Computed values

crystal & case & method & change in volume [%] \\
\hline
high-temperature hexagonal cesium copper trichloride & at 3 GPa & DFT-PBE & -13.01 \\